{"formula": "bare (111)-oriented copper surface", "case": "surface Cu atom (bonded to 9 Cu, and to In of the adsorbate; level with the adsorbate-free surface's top heavy atom; one of 3 alike) beside reacted InMe3 (split into CH3In (on Cu) and 2 × CH3 (on Cu)), coverage 1.14 per nm²", "xc": "PBEsol ΔSCF on r²SCAN+rVV10 geometries", "remark": "its lab check passed, but had no case like this; other products may be lower", "Cu 2p3/2 core-level binding energy relative to E_F (calibrated against one experimental peak) [eV]": 932.90, "Cu 2p3/2 chemical shift referenced to the substrate's own Cu 2p3/2 line [eV]": 0.08}